Task: estimate the PBEsol result for Sn2HfZrO6 in P4/mmm, No. 123.
Answer: theoretical density 7.178 g/cc, avg. NN distance rNN 2.228 angstrom, a 4.116 angstrom, cell parameter along the c axis 8.234 angstrom and mean Sn-site bond distance (CN = 12) 2.911 angstrom

Q: What does PBE+D3(BJ) give for Bi6S2Se3Te4 in Cm, No. 8?
A: The theoretical density is 7.661 g/cc, the avg. NN distance rNN is 2.944 angstrom, the a is 21.87 angstrom, the b-axis lattice constant is 4.212 angstrom, the cell parameter along the c axis is 9.990 angstrom and the conventional unit cell angle β is 103.3 degrees.

Q: What does LDA give for NbAs (niobium arsenide) in Fm-3m, No. 225?
A: The theoretical density is 7.987 g/cc, the avg. NN distance rNN is 2.594 angstrom, the a is 5.187 angstrom and the mean As-site bond distance (CN = 6) is 2.594 angstrom.
When NbAs (tetragonal, I41md) is measured, the density is 7.93 g/cm³.

Task: estimate the PBEsol result for MnIr2NiAl4 in Cmmm, No. 65.
Answer: theoretical density 9.863 g/cc, avg. NN distance rNN 2.518 angstrom, a 5.860 angstrom, b-axis lattice constant 11.77 angstrom, cell parameter along the c axis 5.916 angstrom and mean Ir-site bond distance (CN = 8) 2.572 angstrom

Task: estimate the r2SCAN result for Sn4PbSi3 in Pmm2, No. 25.
Answer: theoretical density 5.380 g/cc, avg. NN distance rNN 2.617 angstrom, a 4.329 angstrom, b-axis lattice constant 4.359 angstrom, cell parameter along the c axis 12.54 angstrom and mean Pb-site bond distance (CN = 4) 2.843 angstrom

Q: What does PBE give for IrPdSi2 in Pmn2_1, No. 31?
A: The theoretical density is 9.992 g/cc, the avg. NN distance rNN is 2.412 angstrom, the a is 3.528 angstrom, the b-axis lattice constant is 5.480 angstrom, the cell parameter along the c axis is 6.101 angstrom and the mean Pd-site bond distance (CN = 10) is 2.666 angstrom.

Task: estimate the rVV10 result for InBN2 in Pmma, No. 51.
Answer: theoretical density 4.842 g/cc, avg. NN distance rNN 1.613 angstrom, a 6.568 angstrom, b-axis lattice constant 2.864 angstrom, cell parameter along the c axis 5.604 angstrom and mean In-site bond distance (CN = 3) 2.052 angstrom

Task: estimate the LDA result for NiFe in R-3m (remark: doubtful).
Answer: theoretical density 9.239 g/cc and avg. NN distance rNN 2.430 angstrom
As measured, NiFe (tetrataenite, P4/mmm) has a density of 8.275 g/cm³ (calculated from cell).

Task: estimate the PBEsol result for HgZn2Sn in F-43m.
Answer: theoretical density 9.245 g/cc, avg. NN distance rNN 2.972 angstrom, a 6.864 angstrom and mean Sn-site bond distance (CN = 8) 2.972 angstrom

Q: What does PBEsol give for Ag2ClBr in Amm2, No. 38?
A: The theoretical density is 6.495 g/cc, the avg. NN distance rNN is 2.742 angstrom, the a is 3.828 angstrom, the b-axis lattice constant is 3.751 angstrom, the cell parameter along the c axis is 11.79 angstrom and the average distance from the Ag site to its first coordination shell is 2.921 angstrom.

Task: estimate the PBEsol result for MnMoH in P3m1.
Answer: theoretical density 9.077 g/cc, avg. NN distance rNN 1.906 angstrom, a 2.716 angstrom, cell parameter along the c axis 4.350 angstrom and average distance from the Mn site to its first coordination shell 1.802 angstrom

Q: What does rev-vdW-DF2 give for Cd4SSe3 in P2/m, No. 10 (at 6 gigapascals)?
A: The theoretical density is 7.151 g/cc, the avg. NN distance rNN is 2.715 angstrom and the mean Cd-site bond distance (CN = 5) is 2.744 angstrom.